{"compound": "low-density a-InGaZnO4 model with ρ = 5.53 g·cm⁻³", "system": "Zn atom (bonded to 5 O; to 4 O without the defect; 3.52 Å from the defect) at interstitial H (charge +1; as a hydroxyl; nearest metals Zn at 2.5 Å, Ga at 2.5 Å, Zn at 2.5 Å, Ga at 2.7 Å and Zn at 3.0 Å)", "method": "DFT-r2SCAN", "remark": "not checked against measurements; a learned potential made the glass; without the cell's charged background, about 0.2 eV higher per unit of positive charge; with the core hole its sign may differ", "Zn 1s XPS binding energy shift (initial-state approximation) referenced to the mean of all Zn sites in the defect-free film [eV]": 0.01, "initial-state chemical shift of the Zn 1s XPS binding energy from the same atom's defect-free value [eV]": 0.18}